According to ωB97M-V//ωB97X-D3(BJ), gaseous [AlI3]2 (name: aluminium triiodide dimer) has a I 5p share of the orbital emptied by vertical ionization of 98 % and a root-mean-square radius of the orbital emptied by vertical ionization of 3.0 Å. At the ωB97M-V//ωB97X-D3(BJ) level, gaseous IrOI2 (name: diiodooxoiridium) shows a I 5p share of the orbital emptied by vertical ionization of 64 %, a Ir 5d share of the orbital emptied by vertical ionization of 35 % and a root-mean-square radius of the orbital emptied by vertical ionization of 2.3 Å. At the ωB97M-V//ωB97X-D3(BJ) level, gaseous C2H5I (name: iodoethane) shows a I 5p share of the orbital emptied by vertical ionization of 96 % and a root-mean-square radius of the orbital emptied by vertical ionization of 1.5 Å. At the ωB97M-V//ωB97X-D3(BJ) level, gaseous LiI (name: lithium iodide) shows a I 5p share of the orbital emptied by vertical ionization of 99 % and a root-mean-square radius of the orbital emptied by vertical ionization of 1.5 Å. According to ωB97M-V//ωB97X-D3(BJ), gaseous ZnFI (name: fluoroiodozinc) has a I 5p share of the orbital emptied by vertical ionization of 98 % and a root-mean-square radius of the orbital emptied by vertical ionization of 1.5 Å. At the ωB97M-V//ωB97X-D3(BJ) level, gaseous GeF3I (name: trifluoroiodogermane) shows a I 5p share of the orbital emptied by vertical ionization of 95 % and a root-mean-square radius of the orbital emptied by vertical ionization of 1.5 Å. At the ωB97M-V//ωB97X-D3(BJ) level, gaseous SnClI2 (name: chlorodiiodotin) shows a I 5p share of the orbital emptied by vertical ionization of 40 %, a Sn 5p share of the orbital emptied by vertical ionization of 24 %, a Sn 5s share of the orbital emptied by vertical ionization of 22 %, a Cl 3p share of the orbital emptied by vertical ionization of 10 % and a root-mean-square radius of the orbital emptied by vertical ionization of 2.4 Å. According to ωB97M-V//ωB97X-D3(BJ), gaseous MoOI2 (name: diiodooxomolybdenum) has a I 5p share of the orbital emptied by vertical ionization of 56 %, a Mo 4d share of the orbital emptied by vertical ionization of 43 % and a root-mean-square radius of the orbital emptied by vertical ionization of 2.2 Å.